According to DFT-r2SCAN, MgPd₈ (I4/mmm) has a density of states within about 0.2 eV of the Fermi level of 1.157 states/eV per atom.
At the DFT-PBEsol level, Mg₆ZnInGa (P-62c) shows a density of states within about 0.4 eV of the Fermi level of 0.389 states/eV per atom and an energy of mixing from Mg6ZnGa2 and Mg6ZnIn2 in the P-62m structure of 4.393 meV/atom.